DFT results

Formula & Symmetry & System & Theory & Result \\
\hline
Mo-Co-Al compound MoCo$_3$Al$_2$ & No. 123 & (110) slab, 5.8 Å film & hybrid DFT (HSE06) & density of states within about 0.2 eV of the Fermi energy 0.464 states/eV per atom \\
strontium calcium phosphide (Sr$_2$CaP$_4$) & No. 43 & - & hybrid DFT (HSE06) & a-axis length 14.21 Å; cell length b 17.36 Å; unit cell dimension c 5.654 Å; crystallographic density D$_x$ 3.231 g/cc; average nearest-neighbor distance 2.561 Å; closest atom–atom distance 2.227 Å \\